Computed values

1. Ge4 Sr1 [I4/mmm]: DFT-r2SCAN (remark: without LO-TO splitting) maximum zone-center phonon frequency (no LO-TO splitting) 193 1/cm